DFT results

When Ti<sub>3</sub>NbW<sub>2</sub>C<sub>6</sub> in C2/m, No. 12 is calculated with linear response in r2SCAN, the electron-phonon coupling constant λ (r2SCAN) is 0.88.
We ran linear response in r2SCAN on NdB<sub>2</sub>C in R-3m, No. 166 and found that its electron-phonon coupling constant λ (r2SCAN) is 0.61.
When Mo3As2Te2 in R3m is calculated with linear response in r2SCAN, the electron-phonon coupling constant λ (r2SCAN) is 0.41.
When ErTi<sub>2</sub>Pt<sub>9</sub> in P4/mmm, No. 123 is calculated with linear response in r2SCAN, the electron-phonon coupling constant λ (r2SCAN) is 0.14.